Simulation summary

The (100) face of Ni3Pt5Co2 (space group C2/m, no. 12) (16.3 Å film) was studied in r²SCAN, where its specific surface energy equals 2.30 J/m².
Within HSE, the (10-10) surface of TiPo (space group P63/mmc) (6.5 Å film) (remark: doubtful: it includes the strain energy of another functional's geometry) is found to have a specific surface energy of -0.11 J/m².